Calculated properties

Compound; Theory; Binding energy [meV/Å²]; Spacing [Å]; Interface dipole [eV]
bilayer with PtTe2 on top of ZrNI; r2SCAN+rVV10; 14.18; 3.85; 0.124